BEEF-vdW on rescaled rev-vdW-DF2 geometries run on As_Ti in TiSi2(131) (C54 phase, Si/Ti termination, site depth 0.6 Å), axes a < b < c, As relaxes off the site (remark: the same calculation in rev-vdW-DF2 missed its lab check on pure metals; metastable, as the impurity lies lower away from the site) finished: substitution energy (As taken from gaseous AsH3 minus 3/2 H2, Ti returned to solid Ti) = 1.42 eV, segregation energy (from the like site 4.6 Å deep, negative if this site is favored) = -1.98 eV